Simulation summary

[r²SCAN] RuCo5Al6 in Cmmm, orthorhombic, (010) slab, 12.1 Å slab: surface energy σ = 2.62 J m-2